compound	symmetry	system	functional	remark	frequency of the lowest Γ-point optical mode (negative values denote imaginary frequencies) [cm-1]
Na2O3U	C2/m	-	MACE-MPA-0+D3(BJ) (machine-learned potential)	-	89.19
NbRh2Al6	Fmmm	-	MACE-MPA-0 (machine-learned potential)	-	73.05
Au9Li	Pmmm	-	DFT-r2SCAN	-	21.41
CsLuTe2	P63/mmc	-	MACE-MPA-0 (machine-learned potential)	-	20.78
SSe2Sn4Te	P4mm	-	PET-MAD-S 1.6 (machine-learned potential)	-	-105.8
O8Ta2W	Cm	-	PET-OMat-S (machine-learned potential)	-	39.73
BaSbH	P1	-	DFT-PBEsol	-	78.41
Ag4O5S	I4/m	-	PET-OMAD-S (machine-learned potential)	-	-383.7
Al3As4In3P2	Cm	-	PET-OMAD-S (machine-learned potential)	-	44.02
AgAu3Ga4O8	R-3m	-	DFT-PBEsol	-	74.07
Y3SbO6	R-3	-	MACE-MPA-0 (machine-learned potential)	-	-163.8
Al4CoCu3	P3m1	-	EAM (force field)	doubtful: it relaxed to a cell whose proportions differ from the given one's by over 8%	37.81
AlMn2V3	P4/mmm	-	PET-OMat-S (machine-learned potential)	-	132.5
F6HgNi	R-3	-	WC	-	102.5
Co3Pt2Si5	C2/m	-	MACE-MPA-0 (machine-learned potential)	-	-76.64
Al4Co2CuRu	R-3m	-	MACE-MPA-0 (machine-learned potential)	-	108.9
CoNi3SiGe	P3m1	-	MACE-MPA-0 (machine-learned potential)	-	92.11
Ag4CaP2	Cmmm	-	PET-MAD-S 1.6 (machine-learned potential)	-	67.62
Bi2CsMg4Sb	P4/mmm	-	DFT-PBEsol	-	41.86
FeNi4	I4/m	-	DFT (LDA)	-	210.1
AsSbSe	P4/nmm	-	DFT-PBEsol	-	-115.1
CsCl-type GaRu	-	ε_biax = -1.5% in the (001) plane	PET-OMAD-S (machine-learned potential)	-	226.1
NiRh4Sb3Sr2	P-4m2	-	MACE-MPA-0 (machine-learned potential)	-	50.97
GdRbSSe	P2/m	-	SevenNet-l3i5+D3(BJ) (machine-learned potential)	-	49.50